Within GLLB-SC, ScGe2SbTe5 (P3m1) is found to have a theoretical energy gap of 0.71 eV.
Within PET-OMAD-S (machine-learned potential), MgGeN2 (P21/c) (+1% (010) biaxial strain) is found to have a V/N of 12.5 Å³/atom.
A sheet of VS2 was studied in RPBE, where its conduction band minimum below the vacuum level equals 5.75 eV.
Within PET-OMat-S (machine-learned potential), Ce2Ru3Pt3B4 (P6/mmm) (uniaxial strain ∥ [0001]: +1.5%) is found to have a V/N of 13.9 Å³/atom.
Within r²SCAN+rVV10, Mn2Fe2PtNi5 (P4mm) (+0.5% uniaxial strain along [001]) is found to have a magnetic moment of 1.75 μ_B/atom.
InGa4As2Sb3 (R3m) was studied in r²SCAN+rVV10 (remark: doubtful), where its N(E) within ~0.2 eV of EF equals 0.017 states/eV per atom.
Within GGA-PBE, rock-salt MgSe is found to have a relative permittivity εr (electronic contribution, averaged over directions) of 6.573. In the lab, MgSe (Fm-3m) shows an electronic permittivity of 5.95 (rock-salt).
Sb (Im-3m) was studied in GGA-PBE, where its N(E) within ~0.2 eV of EF equals 0.628 states/eV per atom and its mean Fermi speed equals 14.11 10⁵ m/s.
GaAlN2 (Pmc21) was studied in GW (G₀W₀@PBE), where its theoretical energy gap equals 4.36 eV.
Within r²SCAN, Sn3GeO8 (Cm) (remark: doubtful: it includes the strain energy of another functional's geometry) is found to have a formation energy per atom of -1.71 eV per atom.
Rb3Ge3Br2ClI6 (Cm) was studied in GGA-PBE, where its theoretical Eg^dir equals 0.381 eV.
Within GGA-PBEsol, SnO2 (C2) (+2% (001) biaxial strain) is found to have a theoretical Eg^dir of 2.287 eV. Experiment gives unstrained SnO2 (P42/mnm) a band gap of 3.6 eV (bulk).
Li2PbHfSe4 (Pmm2) was studied in HSE06@PBE, where its theoretical Eg^dir equals 1.302 eV.
InGa2PAs2 (Imm2) (-3% (001) biaxial strain) was studied in GGA-PBE, where its hole effective mass mh* harmonically averaged over directions equals 0.094 mₑ.
A nanosheet of InGaSSe (uniaxial Δa/a0 = +2% at fixed transverse dimensions, with a the shortest lattice vector) was studied in PBEsol+D3(BJ) (remark: doubtful), where its VBM depth below vacuum equals 5.76 eV.
Within GGA-PBE, Sn2GeSi5 (Cm) is found to have a Voigt–Reuss–Hill shear modulus of 44.06 GPa and a VRH-averaged elastic modulus E of 108.1 GPa.
TiSi2C3 (P3m1) was studied in PET-MAD-S 1.6 (machine-learned potential), where its Voigt–Reuss–Hill shear modulus equals 116.3 GPa, its VRH-averaged elastic modulus E equals 289.9 GPa, its second-order elastic constant C11 equals 388.7 GPa, its second-order elastic constant C12 equals 94.95 GPa, its second-order elastic constant C13 equals 86.75 GPa and its second-order elastic constant C33 equals 399.1 GPa.
Within GGA-PBEsol, PbC2SiO8 (P3m1) is found to have a V/N of 16.9 Å³/atom.
BiF5 (I4/m) was studied in PET-OMat-S+D3(BJ) (machine-learned potential), where its second-order elastic constant C44 equals 13.36 GPa and its Poisson's ratio from the Hill-averaged bulk and shear moduli equals 0.195.
TiPdGe2 (Pmn21) was studied in PET-OMAD-S (machine-learned potential), where its V/N equals 15.6 Å³/atom.
CaAgCoAs2 (I-4m2) (-1% (001) biaxial strain) was studied in GGA-PBE, where its N(E) within ~0.4 eV of EF equals 0.689 states/eV per atom, its maximum spin magnetic moment on a single atom equals 1.321 μ_B, its strain energy equals 0.601 meV per atom and its average of the two in-plane principal stresses (tension taken as positive) equals -0.460 GPa.
MnVSb2 (P-3m1) was studied in r²SCAN, where its magnetic moment equals 1.33 μ_B/atom.
Within PET-OMAD-S (machine-learned potential), Hg3Bi2 (P-3m1) (remark: doubtful: it relaxed to a cell whose proportions differ from the given one's by over 8%; without LO-TO splitting) is found to have a highest-frequency Γ mode without LO–TO splitting of 93 cm-1.
Within PBE+D3(BJ), WSSe (P-6m2) (+1.5% (0001) biaxial strain) is found to have a strain energy of 6.307 meV per atom and an average of the two in-plane principal stresses (tension taken as positive) of 3.757 GPa.